Computed values

PBEsol ΔSCF on r²SCAN+rVV10 geometries predicts that a surface Zn atom (bonded to 2 O and 2 F, and to F of the adsorbate; 2.7 Å below the adsorbate-free surface's top heavy atom) beside reacted HF (split into F (on Zn) and H (on O)) on fluorinated wurtzite ZnO(10-10), with 11.9 F per nm² (coverage 0.75 per nm²) (remark: its lab check passed, but had no case like this; the surface is metastable, as it has a lower form; its calibration, in a metal, may not carry over; other products may be lower) has a core-level Zn 2p3/2 binding energy (from the vacuum level of the adsorbate-free surface, calibrated to one measured line) of 1028.42 eV.
binary-encounter-Bethe (BEB) theory on Hartree-Fock orbitals with an ωB97M-V threshold gives gaseous BCl(OH2) (name: aquachloroboron) (remark: this method missed its lab check) a peak total electron-impact ionization cross section of 7.08 Å².
r²SCAN+rVV10 on rev-vdW-DF2 geometries predicts that an ordered monolayer of the amine C6H7N (R-NH2 → RNH2*, R = phenyl) on uncoated hexagonal La2O3 (0001) (grafting density 4.99 molecules/nm², 2 per simulation cell) (remark: this kind of calculation missed its lab check; such changes were mostly too negative) has a change in work function on coating (the step in the vacuum level, with no band bending) of -0.34 eV.
hybrid DFT (HSE06) gives an O atom (bonded to 3 Al at 1.73 to 1.86 Å; 2.4 Å from the defect's centre; 3.4 Å into the amorphous Al2O3 from the interface at the N face (000-1) of GaN) at interstitial H (charge -1; 5.2 Å into the amorphous Al2O3 from the interface at the Ga face (0001) of GaN) in a stack of Al2O3/GaN(0001) stack (remark: one small model of the interface; the glass has partly ordered; atoms move off their sites) an intrinsic-atomic-orbital (IAO) charge of O (ground state) of -0.93 e.
PBEsol at r²SCAN's lattice gives C substituting for O paired with La substituting for Zr in monoclinic ZrO2 [P21/c, no. 14] (charge state +3, 3-fold coordinated O site, C1 symmetry) (remark: the structure may be metastable in r2SCAN) a mean distance from C to 2 O neighbours (for the defect's C) of 1.313 Å.
DFT (PBEsol) predicts that the band of the Hf-O stretch of O bonded to Hf and three In (mixed with the symmetric In-O stretch of O bonded to Hf and three In; one mode per cell) at the reacting site after the step O-H* + HfCl4 → O-HfCl3* + HCl on hydroxylated bixbyite In2O3(111) slab carrying 3.4 bridge-bonded OH per nm² (simulation cell of 1.8 nm²) (remark: not checked against measurements; the product may have lower forms) has an infrared intensity (per cell, field normal to the surface) of 110 km/mol.
DFT (r2SCAN) gives an IrSi(001) slab [Pnma, no. 62] (MnP prototype, axis order b < a < c, 18.8-Å slab, 1×1 relaxation cell, cleavage between planes spaced 0.79 Å, Si termination on both surfaces, Si at a depth of 2.19 Å below the outermost atom) (remark: r2SCAN probably overstates the clean faces' magnetism) an outward displacement from the bulk site of -0.04 Å, a lateral displacement from the bulk site of 0.03 Å, a Bader charge of 1.42 e and a shortest Si-Ir distance of 2.371 Å.
hybrid DFT (HSE06) predicts that F substituting for O paired with Hf substituting for Si in α-quartz SiO2 [P3221, no. 154] (q = 0, S = 1/2, approximately C1 symmetry) (remark: this charge is never the stable one) has a net spin on all the F atoms of 0.13 electrons, a net spin on all the Hf atoms of 0.15 electrons, a net spin on all the O atoms of 0.24 electrons and a net spin on all the Si atoms of 0.48 electrons.